formula; symmetry; method; remark; result; expt.
ordered K0.5Li0.5CaF3; Pmc21; DFT (r2SCAN); -; net moment 0.00 μB/atom; -
beta-PtBr2; R-3; r2SCAN+rVV10; -; energy of formation -0.26 eV/atom; PtBr2 (phase not stated): formation enthalpy = -82 kJ/mol (298 K)
IrTeBr; P42/mmc; r2SCAN+rVV10; -; net moment 0.00 μB/atom; -
K2BeZnP2; P-6m2; hybrid DFT (HSE06); -; calculated least direct gap 1.57 eV; -
CuBeS2; I-42d; DFT (r2SCAN); the magnetic order is undecided; net moment 0.10 μB/atom; -
Li4CrSbO6; C2; DFT (r2SCAN); -; "largest atomic moment 2.41 μB; magnetisation 0.00 T; lead of parallel spins over the best other order -5 meV per magnetic atom"; -
UWC2; Pnma; DFT (r2SCAN); -; "density 14.58 g/cm³; energy above competing phases -168 meV/atom; cohesive energy 7.54 eV/atom; states at Fermi level 0.56 per eV per atom"; -
Fe3Co4B; Cmcm; DFT-PBE; -; calculated band gap 0.00 eV; -